{"compound": "trifluorosulfonium tetrafluoroborate", "space_group": "Pnma, orthorhombic", "method": "hybrid DFT (HSE06)", "theoretical E_g (direct) [eV]": 7.34}
{"compound": "lithium thallium lead oxide (LiTlPbO₄)", "space_group": "Imma, orthorhombic", "method": "phonons at Γ and the response to a field (r2SCAN)", "static dielectric constant ε_s (AMSET input)": 12.0, "effective PO phonon energy ħω_PO [meV]": 57}